A Sb dopant on a Pt site in a sheet of PtSnHfS₆ (1-in-4 replacement) was studied in N12, where its theoretical widest gap near the Fermi level equals 0.595 eV and its theoretical gap between filled and empty levels equals 0.000 eV.
A neutral Si vacancy defect (next to 4 Mo, 6 Si, 1 Ta and 1 Ti) in TaMo₂TiSi₄ in Pmm2 (32 atoms per supercell, pure elements as reference) was studied in DFT-PBEsol, where its formation energy equals 2.56 eV.
Within r²SCAN+D3(BJ)-ATM, the (100) surface plane of CuY₃O in Cmcm (7.1 Å slab) is found to have a density of states within about 0.4 eV of the Fermi level of 0.792 states/eV per atom.
Within SOGGA, Al₂Ga₂Co₃ in R3̄m is found to have a density of states within about 0.2 eV of the Fermi level of 0.700 states/eV per atom.
A Ge dopant on a Cu site in CuPt₇ in Fm3̄m (1-in-4 replacement) was studied in DFT-PBEsol, where its density of states within about 0.4 eV of the Fermi level equals 1.097 states/eV per atom.
Within DFT (r2SCAN), Bi₃Au₄Na₂Rb₆Sb in Cm is found to have a formation energy of -0.50 eV per atom.
Within PBEsol0, Mg₆S₅Te in C222 is found to have a theoretical band gap of 4.02 eV.
A neutral Sb-on-Al antisite (next to 2 As and 2 Sb) in Al₃AsSb₂ in I4̄m2 (54 atoms per supercell, pure elements as reference) was studied in MACE-MPA-0 (machine-learned potential), where its formation energy equals 1.28 eV.
Neutral H in an interstitial position in Al₂ZnPtY in I4mm (25 atoms per supercell, pure elements as reference) was studied in r²SCAN+SOC, where its formation energy equals 0.27 eV.
Within v2-sregTM, a neutral Ta vacancy defect (site 2 of 2) in MoWTaP₃ in Pmm2 (cell size N_atoms = 48) is found to have a density of states within about 0.4 eV of the Fermi level of 0.387 states/eV per atom.
WO3 in Cc was studied in DFT-PBEsol, where its bulk modulus equals 63 GPa. In the lab, WO3 (P21/c) shows a bulk modulus of 27 GPa.
Zn4SeS3 in Cm was studied in hybrid DFT (HSE06), where its theoretical band gap equals 3.12 eV.
Within DFT (r2SCAN), an In dopant on a Nb site in AlB2-type NbB₂ (1-in-8 replacement) is found to have a substitution energy of 5.56 eV.
A Sn dopant on an In site (site 4 of 6) in In₆Ag₂Au₅Sb₂ in P1 (1-in-12 replacement) was studied in hybrid DFT (HSE06), where its substitution energy equals 0.30 eV.
Al₂PdNi in P2₁ was studied in DFT-PBEsol, where its volume equals 13.2 Å³ per atom.
The (110) surface plane of Ga₄Cu₂YCa in Amm2 (5.3 Å slab) was studied in DFT (LDA), where its work function equals 3.79 eV.
A neutral W vacancy (site 3 of 3) in V3W3N4 in P4mm (40-atom cell, from the pure elements) was studied in DFT-PBEsol, where its formation energy equals -0.26 eV.
As substituting for Ge (6-fold site) in titanite-type CaGe2O5 in C2/c (1 in 8) was studied in r²SCAN+D3(BJ)-ATM, where its substitution energy equals 3.27 eV.
Within GAM, the (100) surface plane of Tl₂CaBr₄ in C2/m (12.2 Å slab) is found to have an ionization energy of 6.06 eV.
Within vdW-DF-C09, a Cd dopant on an In site (next to 4 In and 2 Se) in In₂Se in C2/m (1-in-16 replacement) (remark: doubtful: it includes the strain energy of another functional's geometry) is found to have a substitution energy of 0.07 eV.
A neutral S-on-Bi antisite in BiTl₂YS₄ in P2/m (cell size N_atoms = 32) was studied in DFT (r2SCAN), where its mean outward shift of the defect site's first shell of neighbours equals 0.026 Å and its largest shift of a host atom equals 0.428 Å.
Within DD-r²SCANH, a neutral N vacancy defect (site 1 of 3) in Ga₆N₅P in R3 (cell size N_atoms = 24) is found to have a theoretical gap between filled and empty levels of 0.923 eV, a net spin moment of the cell of 1 μB and a largest spin moment on one atom of 0.099 μB.
Within rVV10, Ti2Sn3S6Se4 in C2/m is found to have a lowest optical phonon at the zone centre (negative if imaginary) of 32.08 cm⁻¹.
A neutral Al-on-Hf antisite in Al₃Ti₂Hf₂ in Cmmm (cell size N_atoms = 28) was studied in DFT (r2SCAN), where its density of states within about 0.4 eV of the Fermi level equals 0.593 states/eV per atom.